1. low-cristobalite SiO2(101) with 4.9 single silanol groups per square nanometre, reaction O-H* + SiMe3Cl + NH3 → O-SiMe3* + NH3·HCl (first ligand exchange), cell cross-section 1.63 nm² parallel to the surface: HSE06-D3(BJ)//r2SCAN+rVV10 (remark: r2SCAN+rVV10 missed its lab check on barriers; a higher saddle may lie on the way; the saddle covers only a later part of the step; the saddle covers only part of the step) backward barrier from the adsorbed products 1.27 eV